Computed values

MACE-MPA-0 (machine-learned potential) run on NbZrBa2O6 [P4/mmm] finished: C44 = 63.70 GPa